compound	space group	case	functional	remark	result
SrTlO6Br	P312	-	MACE-MPA-0 (machine-learned potential)	-	lowest optical phonon frequency at Γ (imaginary shown as negative) 58.11 1/cm
cubic Si3As4	P-43m, No. 215	under uniaxial strain of -1.5% in the [111] direction	DFT (PBEsol)	-	lowest optical phonon frequency at Γ (imaginary shown as negative) 88.10 1/cm
TaAg8	I4/mmm	-	SevenNet-0 (machine-learned potential)	-	lowest optical phonon frequency at Γ (imaginary shown as negative) 76.22 1/cm
triclinic C18H14O2Se2	P-1, No. 2	under 1 GPa	r²SCAN+D3(BJ)	-	lowest optical phonon frequency at Γ (imaginary shown as negative) 49.78 1/cm
rhombohedral La2ScTe	R-3m, No. 166	-	SevenNet-l3i5 (machine-learned potential)	-	lowest optical phonon frequency at Γ (imaginary shown as negative) 67.13 1/cm
HfAu2	I4/mmm	at 3 GPa	DFT (r2SCAN)	-	lowest optical phonon frequency at Γ (imaginary shown as negative) 98.93 1/cm
monoclinic Si2H2Cl4	P21/c, No. 14	under 1 GPa	r²SCAN+D3(BJ)	-	lowest optical phonon frequency at Γ (imaginary shown as negative) 40.40 1/cm
orthorhombic C12H14Ru	P212121, No. 19	under 1.5 GPa	PET-OMAD-S+D3(BJ) (machine-learned potential)	-	lowest optical phonon frequency at Γ (imaginary shown as negative) 45.00 1/cm
WS2	-	2D form, biaxial strain ε∥ = -1%	DFT (PBEsol)	-	lowest optical phonon frequency at Γ (imaginary shown as negative) 297.1 1/cm
Fe2PtPdNi4	P4/mmm	-	SevenNet-0 (machine-learned potential)	-	lowest optical phonon frequency at Γ (imaginary shown as negative) 79.33 1/cm
triclinic Cs2SnO2	P-1, No. 2	-	MACE-MPA-0 (machine-learned potential)	-	lowest optical phonon frequency at Γ (imaginary shown as negative) 26.47 1/cm
tetragonal CBrN	P4/nmm, No. 129	under 1 GPa	DFT (LDA)	-	lowest optical phonon frequency at Γ (imaginary shown as negative) 77.94 1/cm
tetragonal Zr2CoNiPb2	P-4m2, No. 115	-	DFT (PBEsol)	-	lowest optical phonon frequency at Γ (imaginary shown as negative) 67.37 1/cm
tetragonal CaLiSeF	P4/nmm, No. 129	-	DFT (PBEsol)	-	lowest optical phonon frequency at Γ (imaginary shown as negative) 91.94 1/cm; mean electronic dielectric constant ε∞ 4.464; zero-frequency electronic refractive index (directional average) 2.113; optical birefringence (extraordinary minus ordinary) -0.163
rhombohedral Hf3Si3N8	R3, No. 146	-	PET-OMat-S (machine-learned potential)	-	lowest optical phonon frequency at Γ (imaginary shown as negative) 85.64 1/cm
tetragonal CuInSb	I4mm, No. 107	-	DFT (PBEsol)	-	lowest optical phonon frequency at Γ (imaginary shown as negative) 23.49 1/cm
tetragonal CO2	P42/mnm, No. 136	under 2 GPa	r²SCAN+D3(BJ)	-	lowest optical phonon frequency at Γ (imaginary shown as negative) 129.2 1/cm
monoclinic Hf3Ti5C4S2O2	Pm, No. 6	-	MACE-MPA-0 (machine-learned potential)	-	lowest optical phonon frequency at Γ (imaginary shown as negative) 67.57 1/cm
rhombohedral TaWCo9Cu	R3m, No. 160	-	EAM (force field)	-	lowest optical phonon frequency at Γ (imaginary shown as negative) 67.34 1/cm
rhombohedral Sc4NiPt2Au	R-3m, No. 166	-	PET-OMat-S (machine-learned potential)	-	lowest optical phonon frequency at Γ (imaginary shown as negative) 48.93 1/cm
AgPS2	P4mm	-	DFT (r2SCAN)	-	lowest optical phonon frequency at Γ (imaginary shown as negative) -277.8 1/cm
rhombohedral Fe3In2	R-3m, No. 166	-	MACE-MPA-0 (machine-learned potential)	-	lowest optical phonon frequency at Γ (imaginary shown as negative) 64.60 1/cm
AlW5	C2/m	-	DFT (PBEsol)	-	lowest optical phonon frequency at Γ (imaginary shown as negative) 116.4 1/cm
Pb2BiSbTe5	P1	-	PET-MAD-S 1.6 (machine-learned potential)	-	lowest optical phonon frequency at Γ (imaginary shown as negative) 14.49 1/cm
MgBi2Te4	R-3m	-	PET-MAD-S 1.6+D3(BJ) (machine-learned potential)	-	lowest optical phonon frequency at Γ (imaginary shown as negative) 29.14 1/cm
trigonal Pb3SSe2	P-3m1, No. 164	biaxially strained by -1.5% in the (0001) plane	DFT (PBEsol)	-	lowest optical phonon frequency at Γ (imaginary shown as negative) 36.67 1/cm
ZrMnIrGe	F-43m	-	HISS	-	lowest optical phonon frequency at Γ (imaginary shown as negative) 173.5 1/cm
orthorhombic FeCo2Ru5	Cmmm, No. 65	-	SevenNet-0 (machine-learned potential)	not the ground state; doubtful: it relaxed to a cell whose proportions differ from the given one's by over 8%	lowest optical phonon frequency at Γ (imaginary shown as negative) -46.20 1/cm
Pd4AuCuSn2	Pmmm	-4.5% biaxial strain in the (001) plane, other dimensions held	DFT (r2SCAN)	-	lowest optical phonon frequency at Γ (imaginary shown as negative) 68.58 1/cm
tetragonal V5CuFe4	P4/mmm, No. 123	-	SevenNet-l3i5 (machine-learned potential)	doubtful: it relaxed to a cell whose proportions differ from the given one's by over 8%	lowest optical phonon frequency at Γ (imaginary shown as negative) 48.71 1/cm
NiAg4	Immm	-	DFT (PBEsol)	-	lowest optical phonon frequency at Γ (imaginary shown as negative) 68.35 1/cm
tetragonal NdScOS2	P4/nmm, No. 129	-	MACE-MPA-0 (machine-learned potential)	-	lowest optical phonon frequency at Γ (imaginary shown as negative) 47.85 1/cm